Simulation summary

Calculations on AgCrF7 in P21/c with r2SCAN+U+rVV10 (remark: the magnetic order is undecided) yield a highest magnetic moment on any atom of 0.92 Bohr magnetons, a saturation magnetic polarisation Js of 0.00 T and an energy of the lowest non-ferromagnetic order relative to the ferromagnetic state of -23 meV per magnetic atom.
Calculations on GeSe6Y2Zr in No. 58 with r2SCAN+rVV10 yield a ΔHf of -1.6 eV per atom.
Calculations on Mg2TiNbO5N in P1 with r2SCAN meta-GGA yield a shear modulus of 83 GPa and a tensile modulus of 214 GPa.
Calculations on Ba3Bi4Sn3 in No. 220 with r2SCAN meta-GGA yield a ΔHf of -0.6 eV per atom.
With r2SCAN+rVV10, we obtain for AcAgCdSb2 in P3m1 a ΔHf of -0.6 eV per atom.
With r2SCAN meta-GGA, we obtain for MgSi3 in No. 11 an average volume per atom of 20 Å3/atom.
With r2SCAN+U, we obtain for CoCuFeNiO4 in No. 61 an average volume per atom of 10 Å3/atom.
Calculations on N7NiTi6 in No. 148 with r2SCAN meta-GGA yield an average volume per atom of 9 Å3/atom.
Calculations on MgScSbO5 in P21/c with r2SCAN+rVV10 yield a ΔHf of -2.7 eV per atom.
Calculations on Mg4O5V in No. 166 with r2SCAN+U yield a highest magnetic moment on any atom of 2.17 Bohr magnetons, a saturation magnetic polarisation Js of 0.00 T and an energy of the lowest non-ferromagnetic order relative to the ferromagnetic state of -284 meV per magnetic atom.
Calculations on AgBBr4 in No. 82 with r2SCAN meta-GGA yield a magnetic moment of 0.0 μB per atom.
Calculations on CrIr2MoO10 in No. 1 with r2SCAN meta-GGA yield a magnetic moment of 0.1 μB per atom.
Calculations on PdTi3O8 in Pmmm with HSE06 hybrid DFT yield a calculated Eg^dir of 1.64 eV and a density ρ of 5.07 g/cm3.
Calculations on K2SiC23N(PF6)F6 in P1 with r2SCAN+rVV10 yield a bulk elastic modulus of 84 GPa.
Calculations on SrNi2C2 in I4/mmm with r2SCAN meta-GGA yield a density ρ of 5.96 g/cm3, an energy relative to competing phases of 313 meV atom⁻¹, an atomisation energy per atom of 5.10 eV per atom and a total DOS at the Fermi energy of 0.48 per eV per atom.
Calculations on Br6SiYb in No. 1 with r2SCAN+rVV10 (remark: the magnetic order is undecided) yield a highest magnetic moment on any atom of 0.49 Bohr magnetons, a saturation magnetic polarisation Js of 0.02 T, a modulus of the electron spin polarization P(EF) of 100 % and an energy of the lowest non-ferromagnetic order relative to the ferromagnetic state of 0.0 meV per magnetic atom.
With r2SCAN meta-GGA, we obtain for Zn3Ti2N4 in P-4m2 a ΔHf of -0.9 eV per atom.
With r2SCAN+U, we obtain for BaPbCr2O5 in Pnma a calculated Eg^dir of 1.76 eV.
Calculations on GeMn3Si2Ti3 in No. 189 with DFT (PBEsol) yield a magnetic moment of 0.0 μB per atom.
With r2SCAN meta-GGA, we obtain for LiN4Sc2V in No. 12 (spin-unpolarized) a calculated bandgap energy of 0.7 eV.
With r2SCAN meta-GGA, we obtain for Li3Co2As2Cl in I4/mmm (no spin) an average volume per atom of 15 Å3/atom.
With r2SCAN meta-GGA, we obtain for Mn4Rh3Pt in P4/mmm (remark: the crystal is unstable) an energy required to release solid manganese of 0.80 eV per Mn atom.
With HSE06 hybrid DFT, we obtain for NaCoH4 in P4/mmm a calculated Eg^dir of 0.49 eV.
With r2SCAN meta-GGA, we obtain for Mn3NRu in No. 221 a density ρ of 7.71 g/cm3, an energy relative to competing phases of 52 meV atom⁻¹, an atomisation energy per atom of 4.46 eV per atom and a total DOS at the Fermi energy of 0.48 per eV per atom.